DFT results

Calculations on K4HgCdAsP (R3m) with r²SCAN yield a calculated band gap of 1.5 eV.

Calculations on CsK2LiGe2Si2 (P212121) with r²SCAN yield a formation energy of -0.3 eV/atom.